## reaction IrF* → Ir* + F* on Al/Ir-terminated IrAl(110) precovered with 15.6 Al per nm², 1.02 nm² cell
RPBE//rev-vdW-DF2 results
remark: no saddle, as the path falls straight to the products
maximum energy along the proposed reaction path, relative to the adsorbed reactant: 0.43 eV

## the reaction Si3H8* → SiH3SiH2* + SiH3* on Si/Ti-terminated Ti5Si3(0001)
r2SCAN+rVV10//rev-vdW-DF2 results
remark: the same calculation in rev-vdW-DF2 missed its lab check; run without spin, with rev-vdW-DF2's change with spin added; the program warned about an electronic state; it probably has a faster way to split; no saddle, as the path falls straight to the products; the top lies below the separated reactants or products
maximum energy along the proposed reaction path, relative to the adsorbed reactant: -0.04 eV
apparent barrier along the proposed path, referenced to the gas-phase reactant: -2.78 eV

## elementary step Al(C<sub>2</sub>H<sub>5</sub>)<sub>2</sub>I* → Al(C<sub>2</sub>H<sub>5</sub>)I* + C<sub>2</sub>H<sub>5</sub>* over Al/Cu-terminated CuAl<sub>2</sub>(101) (θ phase)
RPBE//rev-vdW-DF2 results
remark: a bond is so stretched that an adsorbate may be little more than its pieces; the barrier may be far too high, as the path may not begin at the reactant's lowest pose; no saddle was found on the path
maximum energy along the proposed reaction path, relative to the adsorbed reactant: 0.44 eV

## dissociation of adsorbed H<sub>2</sub> into 2 adsorbed H atoms on Rh(100)
rev-vdW-DF2 results
remark: this method missed its lab check; it probably has a faster way to split; no saddle was found on the path
maximum energy along the proposed reaction path, relative to the adsorbed reactant: 0.01 eV
apparent barrier along the proposed path, referenced to the gas-phase reactant: -0.04 eV

## Ni(PF<sub>3</sub>)<sub>2</sub>* → Ni(PF<sub>3</sub>)* + PF<sub>3</sub>* on Al-terminated NiAl(100)
optB88-vdW//rev-vdW-DF2 results
remark: the same calculation in rev-vdW-DF2 missed its lab check; the barrier may be far too high, as the top wasn't joined to the reactant; no saddle, as the path falls straight to the products
maximum energy along the proposed reaction path, relative to the adsorbed reactant: 0.49 eV

## the reaction Ti(C2H5)CpCl2* → TiCpCl2* + C2H5* on Al-terminated Al3Ti(110)
rev-vdW-DF2 results
remark: this method missed its lab check; a bond is so stretched that an adsorbate may be little more than its pieces; no saddle was found on the path
maximum energy along the proposed reaction path, relative to the adsorbed reactant: 0.41 eV

## reaction Mo((CH<sub>3</sub>)<sub>3</sub>CN)2(N(CH<sub>3</sub>)<sub>2</sub>)2* → Mo((CH<sub>3</sub>)<sub>3</sub>CN)(N(CH<sub>3</sub>)<sub>2</sub>)2* + (CH<sub>3</sub>)<sub>3</sub>CN* on Mo(321) precovered with 5.4 CH<sub>3</sub> per nm², 1.67 nm² cell
RPBE//rev-vdW-DF2 results
remark: the layer rearranges into a higher form than its reference, and a lower one may exist; an adsorbed state may be short-lived; the barrier may be far too high, as the path may not begin at the reactant's lowest pose; the search may have missed a lower arrangement of the layer; no saddle was found on the path; the reactant is unbound in this method, so this means little
maximum energy along the proposed reaction path, relative to the adsorbed reactant: 1.12 eV

## reaction Ni(iPr-dad)* → Ni* + iPr-dad* on Al-terminated Ni2Al3(10-11), iPr-dad: 1,4-diisopropyl-1,4-diazabutadiene
r2SCAN+rVV10//rev-vdW-DF2 results
remark: the same calculation in rev-vdW-DF2 missed its lab check; the barrier may be far too high, as the top wasn't joined to the reactant; no saddle, as the path falls straight to the products
maximum energy along the proposed reaction path, relative to the adsorbed reactant: 0.60 eV

## reaction AlH3(N(CH3)3)* → AlH3* + N(CH3)3* on Al/Co-terminated CoAl(110) precovered with 6.6 Cl per nm², 0.91 nm² cell
rev-vdW-DF2 results
remark: this method missed its lab check on clean surfaces' barriers; the layer rearranges into a higher form than its reference, and a lower one may exist; no saddle was found on the path
maximum energy along the proposed reaction path, relative to the adsorbed reactant: 0.97 eV

## reaction Ru(tmm)(CO)* → Ru(CO)* + tmm* on Al/Ru-terminated RuAl(110), tmm: trimethylenemethane
rev-vdW-DF2 results
remark: this method missed its lab check; no saddle, and the path may rise further
maximum energy along the proposed reaction path, relative to the adsorbed reactant: 0.69 eV

## elementary step SiH<sub>3</sub>I* + * → SiH<sub>2</sub>I* + H* on Mo<sub>5</sub>Si<sub>3</sub>(110) with Si termination
optB88-vdW//rev-vdW-DF2 results
remark: the same calculation in rev-vdW-DF2 missed its lab check; it probably has a faster way to split; no saddle, as the path falls straight to the products
maximum energy along the proposed reaction path, relative to the adsorbed reactant: 0.12 eV
apparent barrier along the proposed path, referenced to the gas-phase reactant: -1.18 eV

## surface step Al(CH<sub>3</sub>)<sub>2</sub>Cl* → Al(CH<sub>3</sub>)Cl* + CH<sub>3</sub>* on Al-terminated ZrAl<sub>3</sub>(110) with the D0₂₃ structure
RPBE//rev-vdW-DF2 results
remark: no saddle, as the path falls straight to the products; the top lies below the separated reactants or products
maximum energy along the proposed reaction path, relative to the adsorbed reactant: -0.07 eV
apparent barrier along the proposed path, referenced to the gas-phase reactant: -0.67 eV

## reaction H2* → 2 H* on Ru(10-15) precovered with 3.0 tmm per nm², 1.35 nm² cell, tmm: trimethylenemethane
rev-vdW-DF2 results
remark: this method missed its lab check on clean surfaces' barriers; the search may have missed a lower arrangement of the layer; no saddle was found on the path
maximum energy along the proposed reaction path, relative to the adsorbed reactant: 0.06 eV
energy of the highest point on the proposed reaction path with respect to the isolated adsorbed products: 0.69 eV
apparent barrier along the proposed path, referenced to the gas-phase reactant: -0.26 eV
highest energy along the proposed pathway minus the clean-surface value, both relative to the gas phase: 0.24 eV

## dissociation of adsorbed IrCl3 into adsorbed IrCl2 and adsorbed Cl on the Si-terminated (011) surface of IrSi (b < a < c setting) precovered with 7.6 Si per nm², 1.57 nm² cell
r2SCAN+rVV10//rev-vdW-DF2 results
remark: the same calculation in rev-vdW-DF2 missed its lab check on clean surfaces' barriers; an adsorbed state may be short-lived; it may split as it lands; no saddle, as the path falls straight to the products
maximum energy along the proposed reaction path, relative to the adsorbed reactant: 0.12 eV

## MoO<sub>2</sub>I<sub>2</sub>(ads) → MoOI<sub>2</sub>(ads) + O(ads) on tetragonal MoSi<sub>2</sub>(110) (Mo/Si termination)
r2SCAN+rVV10//rev-vdW-DF2 results
remark: the same calculation in rev-vdW-DF2 missed its lab check; it probably has a faster way to split; no saddle, as the path falls straight to the products; the top lies below the separated reactants or products
maximum energy along the proposed reaction path, relative to the adsorbed reactant: -0.13 eV
apparent barrier along the proposed path, referenced to the gas-phase reactant: -4.74 eV

## SiClI* → SiCl* + I* on the Si/Ti-terminated C54-TiSi<sub>2</sub>(131) surface (lattice parameters a < b < c)
RPBE//rev-vdW-DF2 results
remark: no saddle was found on the path; further bonds break past the saddle
maximum energy along the proposed reaction path, relative to the adsorbed reactant: 0.00 eV